DFT results

Calculations on Fe4MnW (F-43m, cubic) with r²SCAN yield an electronic density of states near the Fermi level (within about 0.4 eV) of 0.580 states/eV per atom, a near-EF spin polarization of -1.14 % and a max. atomic spin moment ms of 3.571 μ_B.
With GGA-PBEsol, we obtain for neutral He in an interstitial position (He_i) in Ga7AuLa2 (P-4m2, tetragonal) (periodic cell with 30 atoms) an electronic density of states near the Fermi level (within about 0.4 eV) of 0.297 states/eV per atom.
With GGA-PBEsol, we obtain for a P-for-Ge substitution (P_Ge) (site 2 of 6) in Ge6Si5C (Pm, monoclinic) (1 of 12 replaced) an electronic density of states near the Fermi level (within about 0.4 eV) of 0.138 states/eV per atom.
With GGA-PBEsol, we obtain for the neutral vacancy (Va_Ru) (site 2 of 2) in ruthenium metal (R-3m, rhombohedral) (periodic cell with 36 atoms) an electronic density of states near the Fermi level (within about 0.4 eV) of 0.914 states/eV per atom.
With PBEsol+D3(BJ), we obtain for a neutral Al-on-Sb antisite (Al_Sb) (6-fold site) in AlIn5As3Sb3 (Amm2, orthorhombic) (periodic cell with 24 atoms) an electronic density of states near the Fermi level (within about 0.4 eV) of 0.407 states/eV per atom.
With MS0, we obtain for a Se-for-S substitution (Se_S) in InTi2S (R3m, rhombohedral) (1 of 7 replaced) an electronic density of states near the Fermi level (within about 0.4 eV) of 0.720 states/eV per atom.
Calculations on a neutral vacant Rh site (Va_Rh) (next to 8 Rh and 4 Sn) in SnRh6W (P4/mmm, tetragonal) (periodic cell with 32 atoms) with v2-sregTM yield an electronic density of states near the Fermi level (within about 0.4 eV) of 0.672 states/eV per atom.
With HSE, we obtain for Co2Y2Mg3 (P2/m, monoclinic) an electronic density of states near the Fermi level (within about 0.4 eV) of 0.369 states/eV per atom.
With GGA-PBEsol, we obtain for a neutral In-on-Bi antisite (In_Bi) in BiIn5 (R32, rhombohedral) (periodic cell with 24 atoms) an electronic density of states near the Fermi level (within about 0.4 eV) of 0.489 states/eV per atom.
With r2SCAN+rVV10, we obtain for a neutral vacant Cr site (Va_Cr) in CrTa2C3 (P-3m1, trigonal) (periodic cell with 48 atoms) an electronic density of states near the Fermi level (within about 0.4 eV) of 0.277 states/eV per atom, a near-EF spin polarization of 16.98 %, a M_tot per cell of 15.45 μ_B and a max. atomic spin moment ms of 2.327 μ_B.
Calculations on VPt4S3Se7 (Cm) with r2SCAN+D3(BJ) yield an electronic density of states near the Fermi level (within about 0.4 eV) of 0.269 states/eV per atom, a near-EF spin polarization of 43.39 % and a max. atomic spin moment ms of 1.680 μ_B.
With r²SCAN, we obtain for a Cd-for-Pd substitution (Cd_Pd) in PdPt5 (P4/mmm, tetragonal) (1 of 4 replaced) an electronic density of states near the Fermi level (within about 0.4 eV) of 1.395 states/eV per atom.
Calculations on Co2IrVTa (Cmmm, orthorhombic) with r²SCAN yield an electronic density of states near the Fermi level (within about 0.4 eV) of 0.866 states/eV per atom and a ΔH_mix relative to Ta2IrCo2 (P4/mbm) and V2IrCo2 (P4/mbm) of 28.87 meV per atom.
With r²SCAN, we obtain for a neutral vacant Mg site (Va_Mg) (next to 3 Au, 1 Mg and 12 Zn) in Zn8AuMg3 (Cm, monoclinic) (periodic cell with 36 atoms) an electronic density of states near the Fermi level (within about 0.4 eV) of 0.237 states/eV per atom.
With GGA-PBEsol, we obtain for Al2Ta4ZrHfC8 (P1, triclinic) an electronic density of states near the Fermi level (within about 0.4 eV) of 0.190 states/eV per atom and a ΔH_mix relative to HfTa2AlC4 (P1) and ZrTa2AlC4 (P1) of 0.181 meV per atom.
Calculations on a Ru-for-Ta substitution (Ru_Ta) (7-fold site) in Ta3B4 (Immm, orthorhombic) (1 of 15 replaced) with SCAN+rVV10 yield an electronic density of states near the Fermi level (within about 0.4 eV) of 0.290 states/eV per atom.
With r²SCAN, we obtain for Bi substituting for Te (next to 3 Hf) in a sheet of Hf2TiSe2Te4 (1 in 12) an electronic density of states near the Fermi level (within about 0.4 eV) of 0.286 states/eV per atom.
With rMS-RPBEl, we obtain for a neutral Al-on-Au antisite (Al_Au) in Al2AuZr (P4/mmm, tetragonal) (periodic cell with 32 atoms) an electronic density of states near the Fermi level (within about 0.4 eV) of 0.363 states/eV per atom.
With rMS-RPBEl, we obtain for PtPd7Mo4 (C2, monoclinic) an electronic density of states near the Fermi level (within about 0.4 eV) of 0.636 states/eV per atom.
Calculations on an Y-for-La substitution (Y_La) (next to 4 Ag, 6 La and 4 Zn) in Zn3AgLa4 (P4/mmm, tetragonal) (1 of 16 replaced) with r²SCAN yield an electronic density of states near the Fermi level (within about 0.4 eV) of 0.904 states/eV per atom.
With GGA-PBEsol, we obtain for Ge7Si5C2 (R3m) an electronic density of states near the Fermi level (within about 0.4 eV) of 0.127 states/eV per atom, a G_Hill of 54.80 GPa, a VRH Young's modulus of 136.6 GPa, an elastic constant C11 of 153.1 GPa, an elastic constant C12 of 54.39 GPa and an elastic constant C13 of 45.51 GPa.
With BEEF-vdW, we obtain for NbHf4C2N3 (Cm, monoclinic) an electronic density of states near the Fermi level (within about 0.4 eV) of 0.285 states/eV per atom.
Calculations on a C-for-N substitution (C_N) (site 6 of 7) in TiZr5HfN7 (Cm, monoclinic) (1 of 21 replaced) with r²SCAN yield an electronic density of states near the Fermi level (within about 0.4 eV) of 0.326 states/eV per atom.
With HSE, we obtain for PdAl (P213) an electronic density of states near the Fermi level (within about 0.4 eV) of 0.229 states/eV per atom.